compound  space group  system  method  result
Mg₂AuInTe₄  I4̄2m  (102) face  the study of adsorption in HSE06 (starting from r2SCAN+rVV10's structures)  ΔE_O* (HSE06) 0.85 eV; ΔE_S* (HSE06) 0.20 eV; oxygen adsorption energy minus sulfur adsorption energy with the HSE06 hybrid functional 0.654 eV
Nb₃Mo  P4/mmm  (110) face  the study of adsorption in HSE06 (starting from r2SCAN's structures)  ΔE_O* (HSE06) -2.345 eV
ZnBeSe₂  I4̄2d  (110) face  the study of adsorption in HSE06 (starting from r2SCAN+rVV10's structures)  ΔE_O* (HSE06) 1.53 eV; ΔE_S* (HSE06) 0.86 eV; oxygen adsorption energy minus sulfur adsorption energy with the HSE06 hybrid functional 0.68 eV
NbCoSi  Pnma  (210) surface  the study of adsorption in HSE06 (starting from r2SCAN's structures)  ΔE_O* (HSE06) -1.201 eV